Calculated properties

[HSE06] Ti₆MnP₂ (P31m, trigonal), Hf-on-Ti substitution (12-fold site), 1 in 18 (remark: doubtful: the cells may differ in a second way, such as a distortion that only some of them made, so their differences needn't come from the stated change): ΔE_sub = -0.36 eV
[rev-vdW-DF2] Hg3Zn5SSe7 (Pm), neutral Li interstitial, 32-atom cell, from the pure elements (remark: doubtful: it includes the strain energy of another functional's geometry): formation energy = -0.39 eV
[HSE12s] TaNb₂WC₃ (R3m, rhombohedral), neutral vacant Ta site, 28-atom cell: density of states N(E) averaged over approximately EF ± 0.4 eV = 0.335 states/eV per atom
[PBEsol] GaScO3 (R3c): C44 = 74.60 GPa, Poisson's ratio (Voigt–Reuss–Hill average) = 0.318, aggregate compressional wave velocity VP = 7.552 km/s, transverse sound velocity vt of the polycrystalline aggregate = 3.901 km/s, elastic-constant Debye temperature TD = 591.5 K
[HSE06] triiron aluminide, (10-10) film, about 9 Å thick ({10-10} on the underlying hexagonal axes): density of states N(E) averaged over approximately EF ± 0.2 eV = 0.274 states/eV per atom, degree of spin polarisation around EF = -22.56 %, maximum site-projected spin moment = 3.026 μB
[r2SCAN] Co₂AlSi (Fm3̄m, cubic), neutral Si antisite on the Co site, 32-atom cell: density of states N(E) averaged over approximately EF ± 0.4 eV = 0.209 states/eV per atom, degree of spin polarisation around EF = 41.49 %, M_tot per cell = 9.864 μB, maximum site-projected spin moment = 0.800 μB
[PET-MAD-S 1.6 (machine-learned potential)] Ag₃Cu₂Al₃ (112̄0) (R3m, rhombohedral), 5.7 Å film: surface energy = 1.13 J/m²
[rVV10] PdSe₆I₂ (P1̄, triclinic): electron band mass = 0.55 m_0
[r²SCAN+D4] Bi4SeS3Cl4 (Pm): electron band mass = 0.59 m_0
[SCAN] zirconium oxide (Pbcn, orthorhombic): electron band mass = 1.46 m_0
[MS1] Ge₅Si₅C₂ (P1, triclinic), neutral vacant Ge site (site 4 of 5), 24-atom cell: density of states N(E) averaged over approximately EF ± 0.4 eV = 0.186 states/eV per atom
[PBEsol] Pd4NiIn5 (P4/mmm), (110) surface, 9.1 Å film: density of states N(E) averaged over approximately EF ± 0.2 eV = 0.404 states/eV per atom
[r2SCAN] CsAgZrF6 (P312), neutral O interstitial, 27-atom cell, from the pure elements (remark: doubtful): formation energy = 1.69 eV
[PBEsol] Ga₃AlN₄ (I4̄2m, tetragonal), neutral Al antisite on the Ga site (site 1 of 2), 32-atom cell, from the pure elements: formation energy = -1.74 eV
[HSE06] HfPtAl (P31m, trigonal), neutral vacant Pt site (next to 6 Al and 3 Hf), 27-atom cell: density of states N(E) averaged over approximately EF ± 0.4 eV = 0.337 states/eV per atom
[PBEsol] AlB₃P₂As₂ (112̄0) (P3m1, trigonal), 5.1 Å film: surface energy = 0.92 J/m²